DFT results

| compound | space group | case | method | remark | result |
|---|---|---|---|---|---|
| perovskite-type KTaO3 in which sodium replaces 4 of the potassium atoms in 8 formula units | - | one SQS realization, cell and positions fully optimized at 0 GPa, Pmm2, axes apc ≤ bpc ≤ cpc | r2SCAN+rVV10 | not checked against measurements; functionals give different space groups | lattice parameter a 3.947 Å; unit-cell dimension b 3.948 Å; unit-cell dimension c 3.952 Å; unit-cell volume per formula unit (V/Z) 61.57 Å3; average cation–anion–cation bond angle between linked octahedra 170.0 degrees |
| beta-Ga2O3 | C2/m | Si on O's site, on the 4i site with 3 Ga neighbours at a mean 1.87 Å | DFT-r2SCAN | - | net atomic charge of Si from Bader analysis, defect charge state +6 3.33 e |
| alpha-SnO | P4/nmm | nitrogen-hydrogen pair (N_O–H_i), charge 0, atom: O with 4 Sn at 2.10 to 2.26 Å, 4.0 Å from the defect | PBEsol ΔSCF on r2SCAN geometries | such values missed their lab check | O 1s XPS chemical shift relative to the defect-free host 0.32 eV |
| adsorbate-free wurtzite-type ZnO(10-10) | - | surface Zn atom (bonded to 3 O, and to Cl of the adsorbate; 0.2 Å below the adsorbate-free surface's top heavy atom) beside the adsorbed product of the step Si2Cl6 → SiCl3* + SiCl3* (SiCl3 = trichlorosilyl), at a coverage of 0.75/nm² | r2SCAN on r2SCAN+rVV10 geometries | the product may have lower forms | ground-state QTAIM charge of Zn 1.26 e; Bader atomic charge q(Zn) in the core-hole final state, hole charge counted 1.82 e |
| the aqueous cleavage of the Hf-N bond of HfF3-NH2 (a cluster model of the oxidised surface of a nitride of Hf) by water | - | 3 further explicit waters, in pure water, hydrolysis | ωB97M-V/C-PCM//B3LYP-D4 | this method missed its lab check; the change with temperature is unreliable; the metal has fewer neighbors than in many solids, so may react far more easily than its film; the metal may hold too few waters; ωB97M-V's barriers on metals are below measured ones | log10 of the Eyring rate constant per bond (s⁻¹) in pure water at 80 °C 6.4; log10 of the Eyring rate constant per bond (s⁻¹) in pure water at 160 °C 7.5 |
| a shorted capacitor of wurtzite Al0.67Sc0.33N (0001) between Mo(110) electrodes | - | 8 cation planes thick, ordered alloy with zigzag chains of the rarer cation, bcc Mo strained to fit the film, abrupt single-domain model, with 1/3 N removed and 1/3 O added for each outermost cation at its top interface, polarized toward the top interface | r2SCAN+rVV10 | not checked against measurements | change in electron barrier height at the top interface relative to the stoichiometric interface -0.57 eV |
| α-GaN | - | iron-zinc pair (Fe_Ga–Zn_Ga), charge 0, spin 2, about C1 symmetry, nucleus: Ga with 4 N at 1.94 to 1.97 Å, 3.2 Å from the atom with the most spin | DFT-HSE06 | - | e²qQ/h for ⁶⁹Ga 12.7 MHz; quadrupolar asymmetry parameter ηQ 0.09; spin density integrated over the atom's Voronoi cell 0.015 electrons; l = 0 projected spin population in the atom's PAW sphere 0.005 electrons; l = 1 component of the spin population in the atom's PAW sphere 0.013 electrons; integrated d spin density inside the atomic PAW sphere -0.001 electrons |
| h-BN | - | substitutional silicon impurity at the boron site, total magnetization (μB): 0 for q = +1, 1 for q = 0 | DD-r2SCAN | one vibration describes it poorly; the carrier changes its orbital on the way; from an extrapolated curve; such barriers missed their lab check, and real ones can be far lower | Marcus activation energy for electron capture by the defect in charge state +1 0.02 eV |
| PtAl2 | Fm-3m | substitutional nickel impurity at the platinum site, element-rich limits at μi = μi(pure element) or where a vacancy formation energy reaches zero, other compounds neglected | PBEsol on r2SCAN geometries | not checked against measurements | solution energy of Ni under Pt-rich conditions, relative to bulk Ni 1.37 eV; solution energy of Ni under Al-rich conditions, relative to bulk Ni -1.22 eV |
| isolated W adatom on Mo(110) under 3% biaxial compressive strain | - | - | RPBE | the same calculation in r2SCAN+rVV10 missed its lab check on metal adatoms | adatom adsorption energy E_ads (gas-phase atom as zero, negative if bound) -5.980 eV |
| amorphous In-Ga-Zn oxide (In:Ga:Zn = 3:1:2) | - | metal with a share of the trapped electrons at interstitial H (charge -1; with two electrons trapped on metals) | LAK ΔSCF on r2SCAN geometries | not checked against measurements; a learned potential made the glass; most sites may ionize in a larger cell; some sites include a lasting rearrangement of the glass; most sites are probably less stable than at charge +1 | 1σ spread of the Ga 2p core-level binding-energy shift over 7 sites where that atom is Ga 0.28 eV |
| the product complex of the gas-phase silylation Pt(acac)2 + SiH2Cl2 → Pt(SiHCl2)(acac) + Hacac | - | singlet; Hacac: acetylacetone (enol), acac: acetylacetonate | ωB97X-D3(BJ) | - | entropy difference ΔS vs. free reactants (298 K, 1 bar) -154.9 J/(mol K); Pt···H separation in the additional bonding contact between the reactants 2.09 Å; Mayer bond order (MBO) of the additional Pt–H bond linking the reactants 0.25; net Hirshfeld charge on the first reactant moiety 0.12 e |
| the aqueous conversion of [Pb(C2H7NO)(OH)]⁺ (distorted trigonal pyramidal, singlet, ligand bound by 1 alcohol OH and 1 amine N, protonated at coordinated alcohol O) to [Pb(C2H6NO)(H2O)]⁺ (trigonal pyramidal, singlet, ligand bound by 1 alcohol O and 1 amine N) | - | balanced by liquid water; ligand, in any protonation state: ethanolamine | r2SCAN-D4/SMD//B3LYP-D4 with no outer waters | not checked against measurements | standard Gibbs energy change at 25 °C -3.6 kJ/mol |
| amorphous multicomponent oxide with In, Ga and Zn cations in a mole ratio of 5:1:6 | - | O atom (bonded to 1 In, 1 Ga and 2 Zn; 3.72 Å from the defect) at interstitial H (charge -1; as H on metal; nearest metals Zn at 1.6 Å, In at 2.0 Å, Zn at 2.4 Å, Zn at 2.6 Å and Zn at 3.2 Å) | DFT-r2SCAN | not checked against measurements; a learned potential made the glass; usually not the lowest form at this charge; includes a lasting rearrangement of the glass; without the cell's charged background, about 0.2 eV higher per unit of positive charge; with the core hole its sign may differ | O 1s binding energy shift in the initial-state approximation, relative to the O mean in the pristine film -0.21 eV; initial-state ΔBE(O 1s) vs. the same atom without the defect -0.05 eV |
| Mo2C | Pbcn | ζ-Fe2N structure type, a < c < b setting, uniaxial tensile stress along [100] with all other stress components relaxed to zero | DFT-r2SCAN | - | ε_trans (⊥ load, ⊥ [010]) at ε_axial = +13.8% -3.7 %; ε_trans (⊥ load, ⊥ [010]) at ε_axial = +15% -3.3 %; ε_trans (⊥ load, ⊥ [010]) at ε_axial = +15.3% -2.5 %; ε_trans (⊥ load, ⊥ [010]) at ε_axial = +15.6% -2.0 %; ε_trans (⊥ load, ⊥ [010]) at ε_axial = +16.2% -1.9 %; ε_trans (⊥ load, ⊥ [010]) at ε_axial = +17.5% -1.8 % |
| alpha-quartz SiO2 | P3221 | aluminum-zirconium pair (Al_Si–Zr_Si), total magnetic moment 2 μB for q = +1 and 1 μB for q = 0, metastable configuration at q = 0 | DD-r2SCAN | it has rearranged away from the named sites; the same atoms are lower as another defect | E(+/0) - E_VBM 2.10 eV; E_CBM - E(+/0) 8.48 eV |
| amorphous oxide of In and Zn in the atomic ratio 1:1 | - | O atom (bonded to 4 In at 2.09 to 2.32 Å), melt-quench model no. 5, without defects | HSE06 on r2SCAN geometries | such values missed their lab check; a learned potential made the glass | oxygen-17 quadrupolar coupling C_Q 2.86 MHz |
| N diffusing outward at the Ru(10-10) surface | - | 4.3 N/nm² adlayer (3/cell), weakest-bound atom, 2.15–4.3 Å deep → subsurface ≤ 2.15 Å deep, most stable site of each range, rest on the surface | rev-vdW-DF2 | not checked against measurements | overall classical barrier height (ZPE excluded) 1.33 eV; zero-point energy correction to the barrier 0 eV; pre-exponential factor at 300 °C 5.9e+12 s⁻¹ |
| amorphous multicomponent oxide with In, Ga and Zn cations in a mole ratio of 3:2:1 | - | O atom (bonded to 3 In; 3.10 Å from the defect) at an O vacancy holding one H (charge -1; as H on metal; the missing O was bonded to 2 In and 2 Ga; nearest metals Ga at 1.7 Å, Ga at 1.9 Å, In at 2.9 Å, In at 3.4 Å and In at 3.4 Å) | DFT-r2SCAN | not checked against measurements; a learned potential made the glass; it may ionize in a larger cell; metals trap two of the electrons, and in HSE06 such forms are almost never as stable as charge +1; includes a lasting rearrangement of the glass; without the cell's charged background, about 0.2 eV higher per unit of positive charge; with the core hole its sign may differ | O 1s binding energy shift in the initial-state approximation, relative to the O mean in the pristine film 0.00 eV; initial-state ΔBE(O 1s) vs. the same atom without the defect 0.21 eV |
| reaction CH2CHCH* + O* → CHCHCH* + OH* on the Rh(100) surface | - | - | r2SCAN+rVV10//rev-vdW-DF2 | the same calculation in rev-vdW-DF2 missed its lab check; a lower path, on which other bonds change too, may exist | ΔE‡ from the separately adsorbed reactants 1.36 eV |
| wurtzite AlN | P63mc | calcium-titanium pair (Ca_Al–Ti_Al), q = 0 | DFT-r2SCAN | such values missed their lab check | initial-state N 1s core-level binding energy shift relative to the pristine crystal for an atom 1.3 Å from the defect center 0.11 eV; initial-state N 1s core-level binding energy shift relative to the pristine crystal for an atom 2.0 Å from the defect center 0.64 eV; initial-state N 1s core-level binding energy shift relative to the pristine crystal for an atom 2.7 Å from the defect center -0.99 eV; initial-state N 1s core-level binding energy shift relative to the pristine crystal for an atom 2.8 Å from the defect center -0.99 eV; mean initial-state N 1s binding energy shift of 2 atoms at 3.0 Å from the defect centre, relative to the pristine crystal 0.51 eV; initial-state N 1s core-level binding energy shift relative to the pristine crystal for an atom 3.6 Å from the defect center -0.78 eV |
| TiSi | Pnma | Pt dissolved, element-rich limits at μi = μi(pure element) or where a vacancy formation energy reaches zero, other compounds neglected | optB86b-vdW on r2SCAN geometries | not checked against measurements | activation energy for interstitial diffusion at equilibrium under Ti-rich conditions, referenced to the most stable site 5.63 eV; activation energy for interstitial diffusion at equilibrium under Si-rich conditions, referenced to the most stable site 4.21 eV |
| one Na atom on free-standing pristine monolayer 1H-WSe2, at 4% biaxial tension | - | TS for passing through the sheet | r2SCAN+rVV10 | - | distortion energy of the sheet 4.20 eV |
| monoclinic HfO2(001) hydroxylated to 7.6 bridged OH groups/nm² | - | Al atom (in AlCl2; bonded to 2 Cl, and to 3 O of the surface) of reacted AlCl3 (split into AlCl2 (on Hf and O) and Cl (on Hf)), at a coverage of 0.95/nm² | PBEsol ΔSCF on r2SCAN+rVV10 geometries | its lab check passed, but had no case like this; its calibration, in a metal, may not carry over; other products may be lower | binding energy Eb of the aluminum 2p3/2 level with respect to the vacuum level of the surface without adsorbates (calibrated to one measured line) 79.38 eV |